a-CuAl, melt-quench model by DFT-PBEsol (remark: a learned potential made the glass) -> typical distance from Al to the nearest Al 2.71 Å, typical distance from Al to the nearest Cu 2.45 Å, typical distance from Cu to the nearest Cu 2.47 Å
Mo3Al (Pm-3n), antisite disorder, long-range order parameter 0.00, where 1 is ordered and 0 random by DFT-PBEsol -> typical distance from Al to the nearest Al 2.73 Å, typical distance from Al to the nearest Mo 2.54 Å, typical distance from Mo to the nearest Mo 2.44 Å
Ru-Al compound RuAl (No. 221), site-exchange disorder, LRO parameter 0.51, ordered = 1, random = 0 by DFT-PBEsol -> typical distance from Al to the nearest Al 2.64 Å, typical distance from Al to the nearest Ru 2.51 Å, typical distance from Ru to the nearest Ru 2.62 Å
a-RhAl, melt-quench model by DFT-PBEsol (remark: a learned potential made the glass) -> typical distance from Al to the nearest Al 2.69 Å, typical distance from Al to the nearest Rh 2.44 Å, typical distance from Rh to the nearest Rh 2.77 Å
IrAl (Pm-3m), randomly placed Al vacancies, 11.8 per 100 lattice sites, or 24% of the Al sites by DFT-PBEsol -> typical distance from Al to the nearest Al 2.87 Å, typical distance from Al to the nearest Ir 2.51 Å, typical distance from Ir to the nearest Ir 2.83 Å
TiAl (P4/mmm), randomly placed Ti atoms on Al sites, 5.9 per 100 lattice sites, or 12% of the Al sites by DFT-PBEsol -> typical distance from Al to the nearest Al 2.81 Å, typical distance from Al to the nearest Ti 2.80 Å, typical distance from Ti to the nearest Ti 2.79 Å
Mo (Im-3m), randomly placed Al atoms on Mo sites, 6.0 per 100 lattice sites by DFT-PBEsol -> typical distance from Al to the nearest Al 3.21 Å, typical distance from Al to the nearest Mo 2.71 Å, typical distance from Mo to the nearest Mo 2.67 Å
W<sub>2</sub>N (tungsten nitride) (No. 141), random distribution of Al on the W sublattice, c = 6.2/100 per lattice site, or 9% relative to W sites only by DFT-PBEsol -> typical distance from Al to the nearest Al 3.28 Å, typical distance from Al to the nearest N 2.01 Å, typical distance from Al to the nearest W 2.68 Å, typical distance from N to the nearest N 2.82 Å, typical distance from N to the nearest W 2.09 Å, typical distance from W to the nearest W 2.70 Å
Cu-Al compound Cu<sub>3</sub>Al (No. 59), random distribution of Al on the Cu sublattice, c = 6.2/100 per lattice site, or 8% relative to Cu sites only by DFT-PBEsol -> typical distance from Al to the nearest Al 2.70 Å, typical distance from Al to the nearest Cu 2.52 Å, typical distance from Cu to the nearest Cu 2.55 Å
amorphous ScAl, melt-quenched by DFT-PBEsol (remark: not fully relaxed; a learned potential made the glass) -> typical distance from Al to the nearest Al 2.65 Å, typical distance from Al to the nearest Sc 2.82 Å, typical distance from Sc to the nearest Sc 3.08 Å
a-LiAl, melt-quench model by DFT-PBEsol (remark: a learned potential made the glass) -> typical distance from Al to the nearest Al 2.66 Å, typical distance from Al to the nearest Li 2.69 Å, typical distance from Li to the nearest Li 2.74 Å
Os-Al compound OsAl (No. 221), site-exchange disorder, LRO parameter 0.75, ordered = 1, random = 0 by DFT-PBEsol -> typical distance from Al to the nearest Al 2.71 Å, typical distance from Al to the nearest Os 2.55 Å, typical distance from Os to the nearest Os 2.67 Å
Re-Al compound Re<sub>2</sub>Al (No. 139), randomly distributed Al vacancies, c = 6.2/100 per lattice site, or 19% relative to Al sites only by DFT-PBEsol (remark: a cell changed shape, which a film might not allow) -> typical distance from Al to the nearest Al 2.97 Å, typical distance from Al to the nearest Re 2.62 Å, typical distance from Re to the nearest Re 2.57 Å
TaC (tantalum carbide) (No. 225), random distribution of Al on the Ta sublattice, c = 5.8/100 per lattice site, or 12% relative to Ta sites only by DFT-PBEsol -> typical distance from Al to the nearest Al 3.06 Å, typical distance from Al to the nearest Ta 3.07 Å, typical distance from Al to the nearest C 2.15 Å, typical distance from Ta to the nearest Ta 3.11 Å, typical distance from Ta to the nearest C 2.20 Å, typical distance from C to the nearest C 3.09 Å